Calculated properties

Calculations on the reaction MoCp2* + H* → Mo(Cp)* + CpH* on Mo(111) with optB88-vdW//rev-vdW-DF2 (remark: the same calculation in rev-vdW-DF2 missed its lab check; the saddle is only one stage's, and another may be higher; DFT didn't follow the whole path) yield an activation energy Ea (reference: reactants adsorbed separately) of 1.42 eV.
With optB88-vdW//rev-vdW-DF2, we obtain for *CH3C(CH2)C(CH2)(CH3)O + *O → *CH3C(CH)C(CH2)(CH3)O + *OH on Ru(0001) (remark: the same calculation in rev-vdW-DF2 missed its lab check) an activation energy Ea (reference: reactants adsorbed separately) of 1.62 eV.